First-principles data

DFT-r2SCAN gives a (010)-oriented surface of Nd$_{11}$Cu$_4$In$_9$ (Cmmm) a work function φ of 3.95 eV. DFT-r2SCAN predicts that a (110)-oriented surface of Mn$_5$ZnGa$_4$ (P4/mmm) has a surface energy σ of 1.31 J m⁻².